First-principles data

crystal, space group, system, theory, result, experiment
AlN, -, "+2% biaxial strain in the (0001) plane, other dimensions held", DFT (LDA), hole effective mass (harmonic mean over directions) 0.654 m₀; strain energy per atom 12.76 meV/atom; mean in-plane stress σ∥ (positive = tensile) 9.661 GPa, -
alpha-Sn, Fd-3m, at 4 GPa, DFT-PBEsol, lattice parameter a 6.371 angstrom; ρ 6.097 g/cm³; mean nearest-neighbour (NN) spacing 2.759 angstrom; minimum first-shell distance around Sn 2.759 angstrom; first-shell Sn bond distance (max.) 2.759 angstrom; change in cell volume -7.602 %, "Sn (alpha, Fd-3m) at ambient pressure: a = 6.489 Å; Sn (grey, Fd-3m) at ambient pressure: density = 5770 kg/m³, or 5.77 g/cm³ (298 K)"
TaVN2, P-6m2, -, DFT-r2SCAN, ρ × λ (directional average) 23.46 10⁻¹⁶ Ω m²; ρ0λ within the basal plane 26.15 10⁻¹⁶ Ω m²; out-of-plane (c-axis) ρλ product 19.46 10⁻¹⁶ Ω m²; νH 0.240; isotropic aggregate VP 7.489 km s⁻¹; vt (polycrystal) 4.380 km s⁻¹, -
HfPd2, I4/mmm, -, DFT (LDA), electronic density of states near the Fermi level (within about 0.2 eV) 0.601 states/eV per atom; mean Fermi velocity ⟨vF⟩ 4.418 10⁵ m/s, -